{"formula": "Na4Cd3In", "sg": "#115", "xc": "r²SCAN", "net magnetization [Bohr magnetons per atom]": 0.00}
{"formula": "Sc5AsSe5", "sg": "#12", "xc": "r2SCAN+rVV10", "net magnetization [Bohr magnetons per atom]": 0.00}
{"formula": "Y3Cu2", "sg": "#65", "xc": "r2SCAN+rVV10", "net magnetization [Bohr magnetons per atom]": 0.00}
{"formula": "Mg4V2O9", "sg": "#165", "xc": "r2SCAN+U", "net magnetization [Bohr magnetons per atom]": 0.00}
{"formula": "HgSiN2", "sg": "#33", "xc": "r²SCAN", "net magnetization [Bohr magnetons per atom]": 0.00}
{"formula": "LiCa3Te4", "sg": "#221", "xc": "r2SCAN+rVV10", "net magnetization [Bohr magnetons per atom]": 0.10}
{"formula": "MgCdTeSe", "sg": "R3m", "xc": "HSE06+D3", "net magnetization [Bohr magnetons per atom]": 0.00}
{"formula": "CaNiSn3", "sg": "#65", "xc": "r²SCAN", "net magnetization [Bohr magnetons per atom]": 0.00}
{"formula": "kesterite-type copper zinc germanium sulfide", "xc": "r²SCAN", "net magnetization [Bohr magnetons per atom]": 0.00}
{"formula": "Mn2Co3Si", "sg": "P63/mmc", "xc": "GGA-PBEsol", "net magnetization [Bohr magnetons per atom]": 0.00}
{"formula": "titanium pyrophosphate (TiP2O7)", "sg": "#4", "xc": "r2SCAN+U", "net magnetization [Bohr magnetons per atom]": 0.00}
{"formula": "VAl", "sg": "#65", "xc": "r²SCAN", "net magnetization [Bohr magnetons per atom]": 0.00}